DFT results

compound  space group  functional  remark  elastic constant C<sub>44</sub> [GPa]  Poisson's ratio (Voigt–Reuss–Hill average)  longitudinal sound speed in the polycrystalline material [km/s]  shear sound speed (polycrystalline) [km/s]  Debye temperature derived from elastic moduli [K]
WTi<sub>3</sub>N<sub>4</sub>  P3m1, trigonal  PET-OMat-S (machine-learned potential)  -  34.97  0.406  6.463  2.571  376.7
Hf<sub>4</sub>VRu  P4/mmm, tetragonal  SevenNet-0 (machine-learned potential)  not the ground state  19.73  0.418  3.266  1.228  155.5